Simulation summary

ScCu₂Ga₃ in P6/mmm
functional: PET-OMAD-S (machine-learned potential)
heat of formation: -0.31 eV atom⁻¹

Mn₂Al₄GaGe in P-3m1, 2 + 2 superlattice
functional: PBEsol
heat of formation: -0.17 eV atom⁻¹

ordered MgAgAs₀.₅P₀.₅ in P4mm, 3 + 3 superlattice
functional: AM05
remark: doubtful: it includes the strain energy of another functional's geometry
heat of formation: -0.28 eV atom⁻¹

magnesium metasilicate post-perovskite in Cmcm
functional: RPA@r²SCAN
heat of formation: -2.90 eV atom⁻¹
measured: MgSiO3 (enstatite, Pbca): formation enthalpy -1547.8 kJ/mol (298 K)